Simulation summary

Compound, System, Functional, Remark, "Change in transition-state energy from the clean surface, with both energies relative to the gas [eV]"
reaction SiH2Cl2* → SiH2Cl* + Cl* on Ni/Si-terminated NiSi(111) precovered with 1.9 acac per nm², "1.54 nm² cell, acac: acetylacetonate", r2SCAN+rVV10//rev-vdW-DF2, the same calculation in rev-vdW-DF2 missed its lab check on clean surfaces' barriers; it binds differently on the clean surface; the clean surface's cell may differ in width; the clean surface's value is doubtful, -0.37